DFT results

HSE06 predicts that HfFe5 (space group P2/m) has a magnetic moment of 2.13 μB/atom.